orthorhombic Te2SO7 (space group Pmn21, no. 31); r2SCAN+rVV10; formation energy: -1.27 eV/atom
trigonal Y3Ni25 (space group P-3m1, no. 164); DFT-r2SCAN; formation energy: -0.14 eV/atom
monoclinic Tb2MgZrO6 (space group P21/c, no. 14); r2SCANh; formation energy: -3.66 eV/atom
SrZrN2 (space group R-3m); DFT-r2SCAN; formation energy: -1.56 eV/atom
orthorhombic KLaTeO5 (space group Pnma, no. 62); DFT-r2SCAN; formation energy: -2.15 eV/atom
triclinic K11Pt4(HSO3)4(SO3)4Br2Cl7 (space group P1, no. 1); DFT-r2SCAN; formation energy: -1.53 eV/atom
rhombohedral Zr9Au4C6 (space group R-3m, no. 166); DFT-r2SCAN; formation energy: -0.86 eV/atom
trigonal Hf10Ga3PbSnC6 (space group P3m1, no. 156); DFT-r2SCAN; formation energy: -0.83 eV/atom
hexagonal Li2MgNi3O8 (space group P63mc, no. 186); DFT-r2SCAN; formation energy: -1.54 eV/atom
CsHf6Si6Sb4Te2 (space group Cmcm); r2SCAN+rVV10; formation energy: -0.66 eV/atom
monoclinic Mn3(PO4)2 (space group P21/c, no. 14); r2SCAN+U; formation energy: -2.43 eV/atom; vs observed: Mn3(PO4)2 (phase not stated): formation enthalpy -3116.7 kJ/mol, or -2.4848 eV/atom (298 K, crystalline)
tetragonal Li2Ag8Pb5Mg5S20 (space group I-4, no. 82); DFT-r2SCAN; formation energy: -0.64 eV/atom